Simulation summary

DFT-PBEsol predicts that YScInN3 (Cmcm) has an energy relative to the I4mm order of 8.301 meV/atom.